{"formula": "C6H12N6O10Zn", "sg": "P-1", "xc": "r²SCAN+rVV10", "elastic constant (C24) [GPa]": 1.2, "elastic constant (C25) [GPa]": 1.5, "elastic constant (C26) [GPa]": -0.8, "elastic constant (C34) [GPa]": -4.7, "elastic constant (C35) [GPa]": 22.8, "elastic constant (C36) [GPa]": -12.4}
{"formula": "Ni3Be2Si2", "sg": "No. 160", "xc": "r²SCAN", "unscreened plasma energy of free electrons [eV]": 5.86, "least unscreened plasma energy over polarisations [eV]": 4.86, "lowest plasmon [eV]": 21.03, "plasmonic quality −ε1/ε2 at 633 nm": 0.72, "sunlight absorbed by an opaque piece [%]": 38, "daylight through a 10 nm film [%]": 41}
{"formula": "Sc4Rh2Pd3", "sg": "P-3m1", "xc": "r²SCAN", "elastic constant (C11) [GPa]": 195, "elastic constant (C12) [GPa]": 128, "elastic constant (C13) [GPa]": 94.1, "elastic constant (C33) [GPa]": 181, "elastic constant (C44) [GPa]": 36.0, "elastic constant (C14) [GPa]": -22.3}
{"formula": "ThVO4Br", "sg": "C2/m", "xc": "r²SCAN shifted to the HSE06 gap", "refractive index at 589 nm (along b)": 2.00, "refractive index at 589 nm (at 3° from c)": 2.19, "refractive index at 589 nm (nearly perpendicular to the bc plane)": 2.24}
{"formula": "NbVS2", "sg": "No. 62", "xc": "r²SCAN", "field gradient Vzz (Nb) [×10²¹ V/m²]": -4.02, "field gradient's asymmetry (Nb)": 0.63, "quadrupole coupling size (Nb) [MHz]": 31.1, "highest NQR line (Nb) [MHz]": 5.01, "field gradient Vzz (V) [×10²¹ V/m²]": -3.87, "field gradient's asymmetry (V)": 0.56}
{"formula": "Ti2Ni3Al", "sg": "P4/mmm", "xc": "r²SCAN", "colour CIELAB (L*)": 71, "colour CIELAB (a*)": -6, "colour CIELAB (b*)": -7, "colour CIELAB (C*)": 9}
{"formula": "Fr5AgO2Se", "sg": "No. 123", "xc": "HSE06", "theoretical least direct gap [eV]": 1.83, "theoretical band gap with spin-orbit coupling [eV]": 1.79, "theoretical least direct gap with spin-orbit coupling [eV]": 1.84}
{"formula": "AgGa", "sg": "No. 59", "xc": "r²SCAN", "mean Bader charge (Ag) [e]": -0.15, "mean Bader charge (Ga) [e]": 0.15}